Compound & Space group & System & Method & Remark & Result \\
\hline
IrCoCuAl & - & (110) film, about 8 Å thick, with Ga for the outermost Al & HSE03 & doubtful & work function 4.70 eV \\
(001) Mo1 Si1 Zr1 surface & No. 62 & thickness t = 16.3 Å & HSE03 & - & DOS within ~0.2 eV of E$_F$ 0.482 states/eV per atom \\
Al1 Ca1 Ga2 Mg1 & - & thin film exposing the (100) face, ~11 Å thick, outermost Al replaced by Ge & hybrid DFT (HSE06) & - & DOS within ~0.2 eV of E$_F$ 0.341 states/eV per atom \\
(100) Ba2 Hf1 Se4 surface & No. 139 & thickness t = 10.2 Å & HISS & doubtful: it includes the strain energy of another functional's geometry & surface energy 0.38 J m-2 \\
Se4 Te2 Zr3 & No. 12 & - & HSE06+D3(BJ) & - & theoretical band-gap energy 0.29 eV \\
Au1 Ru1 Zn2 & No. 123 & point defect Zn$_\text{Au}^{×}$, 32-atom supercell, referenced to the pure elements & hybrid DFT (HSE06) & doubtful: it includes the strain energy of another functional's geometry & defect formation enthalpy ΔH$_f$ -0.09 eV \\
Cu2 S2 Se1 Si1 & No. 44 & - & hybrid DFT (HSE06) & - & volume 18.9 Å³/atom \\
Ag5 Br2 F3 & No. 12 & - & DFT (r2SCAN) & - & volume 18.3 Å³/atom \\
Cs1 Na2 S3 Se1 Ta1 & No. 8 & - & DFT-PBEsol & - & mean nearest-neighbor distance d$_{NN}$(S) 2.271 Å; mean nearest-neighbor distance d$_{NN}$(Se) 2.416 Å \\
S1 Sb2 Te2 & No. 166 & - & HISS & - & theoretical E$_g$ (direct) 0.570 eV; direction-averaged hole mass m$_h$ (harmonic mean) 0.123 m_0 \\
Al4 Ga1 P1 Sb4 & No. 8 & point defect v$_\text{Al}^{×}$ (next to 1 P and 3 Sb), 30-atom supercell, referenced to the pure elements & DFT (r2SCAN) & doubtful & defect formation enthalpy ΔH$_f$ 3.38 eV \\
Ag1 S2 Sc1 & No. 156 & - & SevenNet-0+D3(BJ) (machine-learned potential) & - & elastic constant C$_{11}$ 84.43 GPa; elastic constant C$_{12}$ 54.79 GPa; elastic constant C$_{13}$ 58.00 GPa; elastic constant C$_{33}$ 113.0 GPa; elastic constant C$_{44}$ -15.55 GPa \\